With r2SCAN, we obtain for Cl on O's site in amorphous InGaZnO4 of low density (5.24 g/cm³) (at an O site originally bonded to Ga at 1.84 Å, Ga at 1.84 Å, Zn at 2.04 Å) (remark: a learned potential made the glass; not checked against measurements; one site in one model) a reaction energy E_r for occupying the vacant O site from ½Cl2 (charge state going from 0 to +1, electron chemical potential at the CBM, negative if downhill) of -1.88 eV and a reaction energy E_r for occupying the vacant O site from ½Cl2 (charge state going from +2 to +1, electron chemical potential at the CBM, negative if downhill) of -2.56 eV.